First-principles data

When MgBr$_{2}$·4H$_{2}$O (No. 14) is calculated with r2SCAN+rVV10, the electron effective mass along a direction 9° from [001] is 0.37 m_0, the conduction-band effective mass 9° off the bc-plane normal is 0.38 m_0 and the electron effective mass along [010] is 0.43 m_0.
We ran r2SCAN on La$_{2}$Ga$_{3}$Si (lanthanum gallium silicide) (No. 69) and found that its E$_{form}$ is -0.83 eV atom⁻¹.
When the Mg-Zn-Ga compound Mg$_{4}$Zn$_{3}$Ga$_{4}$ (No. 10) is calculated with r2SCAN, the absorption cross section per particle volume (C$_{abs}$/V) for a small sphere immersed in water, 400 to 700 nm is 9.2 μm²/μm³ and the absorption cross section per particle volume (C$_{abs}$/V) for a small sphere immersed in water, 700 to 1350 nm is 2.1 μm²/μm³.
When the Fe-Co compound Fe$_{6}$Co (No. 148) is calculated with r2SCAN, the real part ε$_{1}$ of the complex permittivity for 633 nm light is -1.9 and the imaginary part of the dielectric function at 633 nm is 19.
When Sr$_{2}$MnUS$_{5}$ (strontium manganese uranium sulfide) (No. 36) is calculated with r2SCAN, the mean Bader atomic volume of strontium is 19.1 Å³, the mean Bader atomic volume of manganese is 13.0 Å³, the mean Bader atomic volume of uranium is 19.5 Å³ and the mean Bader atomic volume of sulfur is 29.9 Å³.
When YRhSi (yttrium rhodium silicide) (No. 14) is calculated with r2SCAN, the yttrium electric field gradient (V$_{zz}$) is 2.78 ×10²¹ V/m², the η of the EFG at Y is 0.76, the rhodium electric field gradient (V$_{zz}$) is 4.94 ×10²¹ V/m², the η of the EFG at Rh is 0.62, the silicon electric field gradient (V$_{zz}$) is -3.32 ×10²¹ V/m² and the η of the EFG at Si is 0.94.
When the Pd-Au-In compound Pd$_{3}$Au$_{4}$In (No. 71) is calculated with r2SCAN, the reflectance at 450 nm is 55 %, the reflectance at 550 nm is 58 %, the reflectance at 633 nm is 59 % and the reflectance at 650 nm is 60 %.
When Ba6Te5S (C2/m) is calculated with r2SCAN+rVV10, the G-modulus is 19.6 GPa, the elastic modulus is 49.3 GPa, the Poisson's ratio σ is 0.26, the D$_{calc}$ is 5.00 g/cc, the modulus of hydrostatic compression is 33.9 GPa and the A^U is 1.4.
We ran r2SCAN on the Ti-Cu-Ga compound Ti$_{2}$CuGa (No. 123) and found that its volume is 14.9 Å^3/atom.
When KCd$_{2}$AcF$_{8}$ (potassium cadmium actinium fluoride) (No. 119) is calculated with r2SCAN shifted to the HSE06 gap, the RI (long-wavelength limit) is 1.54, the high-frequency dielectric constant ε$_{∞}$ is 2.37, the real refractive index (589 nm) is 1.55, the birefringence Δn at long wavelengths is 0.004, the birefringence at a wavelength of 589 nm is 0.004 and the constringence is 79.
We ran HSE06 on CdZnSi$_{2}$P$_{4}$ (No. 82) and found that its computed lowest direct bandgap is 2.13 eV and its computed band-gap energy (incl. SOC) is 2.13 eV.
When C14H12F2MnO6 (P21/c) is calculated with r2SCAN+rVV10, the G-modulus is 7.1 GPa, the elastic modulus is 19.1 GPa, the Poisson's ratio σ is 0.35, the D$_{calc}$ is 1.83 g/cc, the modulus of hydrostatic compression is 18.4 GPa and the A^U is 2.5.
When K2Sb4S7 (C2/c) is calculated with r2SCAN+rVV10, the dE_g/dP is -164 meV/GPa, the computed derivative of the band gap with respect to ln V is 3.64 eV, the computed volume deformation potential of the minimum direct band gap is 3.06 eV and the modulus of hydrostatic compression is 22.1 GPa.
We ran r2SCAN on the Sc-Fe-Co compound Sc$_{2}$FeCo$_{3}$ (No. 194) and found that its Sc local moment is -0.44 Bohr magnetons, its Fe local moment is 2.74 Bohr magnetons and its Co local moment is 1.68 Bohr magnetons.
When the Pd-Au-Sn compound PdAu$_{2}$Sn$_{4}$ (No. 12) is calculated with r2SCAN, the perceptual lightness L* is 88, the colour parameter a* is -1, the b* value is 0.00 and the CIELAB chroma C* is 1.
When the La-Mg-In compound LaMg$_{6}$In$_{6}$ (No. 71) is calculated with r2SCAN, the elastic constant C$_{11}$ is 77.9 GPa, the elastic constant C$_{12}$ is 22.5 GPa, the elastic constant C$_{13}$ is 35.0 GPa, the elastic constant C$_{22}$ is 115 GPa, the elastic constant C$_{23}$ is 27.7 GPa and the elastic constant C$_{33}$ is 67.1 GPa.
When CuMn$_{2}$Br$_{6}$ (copper manganese bromide) (No. 72) is calculated with r2SCAN+U+rVV10, the mean Bader atomic volume of copper is 13.9 Å³, the mean Bader atomic volume of manganese is 14.8 Å³ and the mean Bader atomic volume of bromine is 37.4 Å³.
When TaIrSe$_{4}$ (tantalum iridium selenide) (No. 31) is calculated with r2SCAN+rVV10, the Ir 5d PDOS per atom integrated over occupied states is 7.6, the band center ε_5d − E$_{VBM}$ of occupied Ir states is -3.42 eV, the Ta 5d PDOS per atom integrated over occupied states is 3.8, the Se 4p PDOS per atom integrated over occupied states is 4.3 and the band center ε_4p − E$_{VBM}$ of occupied Se states is -3.42 eV.
When BaMg2N2 (I4/mmm) is calculated with r2SCAN shifted to the HSE06 gap, the RI (long-wavelength limit) is 2.31, the high-frequency dielectric constant ε$_{∞}$ is 5.34, the real refractive index (589 nm) is 2.45, the birefringence Δn at long wavelengths is 0.112, the birefringence at a wavelength of 589 nm is 0.144 and the E$_{onset}$ (direct absorption, α = 1/μm) is 2.84 eV.
When La$_{6}$In$_{2}$O (lanthanum indium oxide) (No. 225) is calculated with r2SCAN, the La 5d projected DOS at the Fermi level (states/eV per La atom) is 0.88, the La 4f projected DOS at the Fermi level (states/eV per La atom) is 0.11, the In 5s projected DOS at the Fermi level (states/eV per In atom) is 0.010, the In 5p projected DOS at the Fermi level (states/eV per In atom) is 0.21 and the O 2p projected DOS at the Fermi level (states/eV per O atom) is 0.099.
When PbRhH$_{2}$F$_{8}$ (No. 12) is calculated with r2SCAN+rVV10, the volume is 12.6 Å^3/atom.
When ThMn2Si2 (I4/mmm) is calculated with r2SCAN, the average Bader charge of Th is 1.67 e, the average Bader charge of Mn is 0.31 e and the average Bader charge of Si is -1.15 e.
We ran r2SCAN+rVV10 on NiPS4 (P-1) and found that its Néel point is 22 K, its T$_{MF}$ is 35 K, its asymptotic Curie temperature is -32 K, its magnon band width is 25 meV, its highest magnon speed is 14 km s⁻¹ and its magnon velocity (minimum) is 4.5 km s⁻¹.
When VSI (No. 11) is calculated with r2SCAN+rVV10, the E$_{form}$ is -0.97 eV atom⁻¹.